transition-state theory on r2SCAN+rVV10 run on pristine (100) surface of TiN, reaction Ru(tmm)(CO)3 → Ru(tmm)(CO)2* + CO* (Ru(tmm)(CO)3 = tricarbonyl(trimethylenemethane)ruthenium) at a full inhibitor layer of butanoic acid (bound by nPrCOOH → C4H7O2* + ½ H2; 5.6 per nm²), cell footprint 1.78 nm², gas pressure set to 10 Pa (remark: not checked against measurements; from a constrained structure, not a true saddle; with estimated vibrations) finished: log10 of the reaction probability per collision (250 °C) = -47.4